| crystal | symmetry | case | theory | remark | result | measured |
|---|---|---|---|---|---|---|
| Mo3FeN4 | P2/m | +1.5% [010] uniaxial strain | MACE-MPA-0 (machine-learned potential) | - | volume 9.6 Å³ per atom | - |
| CdZnSeTe | P3m1 | -0.8% [11-20] uniaxial strain | GGA-PBEsol | without LO-TO splitting | highest zone-center phonon 206 cm⁻¹ | - |
| B2 CoFe | Pm-3m | - | revTPSS | - | magnetic moment 2.28 μB per atom | saturation moment per atom = 2.5 μB (0 K) |
| sinoite (Si2N2O) | - | - | GGA-PBEsol | - | hole mass (harmonic mean over directions) 2.046 m_e | - |